DFT results

CdGa₂Se₂ in R-3m, no. 166
functional: rev-vdW-DF2
density: 4.99 g/cm³
energy above competing phases: 110 meV/atom

(010) Gd₂Ni₂In surface in Cmmm, no. 65
functional: r2SCAN
work function: 3.74 eV

Y16Rh15Sn in Fm-3m
functional: r2SCAN
density: 7.86 g/cm³
energy above competing phases: 35 meV/atom
cohesive energy: 5.55 eV/atom
states at Fermi level: 0.42 per eV per atom

(110) MgGeAs₂ surface in I-42d, no. 122
functional: r2SCAN
adsorption energy of whole CH4 in r2SCAN: -0.13 eV

IrPt in R-3m, no. 166
functional: r2SCAN
volume: 14.8 Å³/atom

MnIr₇N₁₆ in P1, no. 1
functional: r2SCAN
largest atomic moment: 2.73 μB
magnetisation: 0.00 T
lead of parallel spins over the best other order: -35 meV per magnetic atom

Zn2AlO2N in Cmc21
functional: an optimally tuned hybrid (PBE-based, with a spin-orbit correction)
theoretical excess of the least direct gap over the band gap, by the optimally tuned hybrid: 0.00 eV

Co₄Pt₅ in I4/mmm, no. 139
functional: r2SCAN
volume: 13.6 Å³/atom